[binary-encounter-Bethe (BEB) theory on G0W0 levels//ωB97X-D3(BJ)] gaseous Zr(OH)2, name: dihydroxozirconium (remark: not checked against measurements; a ground state's spin is unsure): total electron impact ionisation cross-section at 8 eV = 0.668 Å², total electron impact ionisation cross-section at 10 eV = 1.49 Å², total electron impact ionisation cross-section at 12 eV = 2.19 Å², total electron impact ionisation cross-section at 15 eV = 3.65 Å², total electron impact ionisation cross-section at 20 eV = 5.66 Å², total electron impact ionisation cross-section at 30 eV = 8.04 Å²
[binary-encounter-Bethe (BEB) theory on Hartree-Fock orbitals with an ωB97M-V threshold] gaseous Mo(NCMe)2, name: bis(acetonitrile)molybdenum (remark: not checked against measurements): total electron impact ionisation cross-section at 8 eV = 0.0544 Å², total electron impact ionisation cross-section at 10 eV = 0.476 Å², total electron impact ionisation cross-section at 12 eV = 1.27 Å², total electron impact ionisation cross-section at 15 eV = 2.94 Å², total electron impact ionisation cross-section at 20 eV = 6.52 Å², total electron impact ionisation cross-section at 30 eV = 11.8 Å²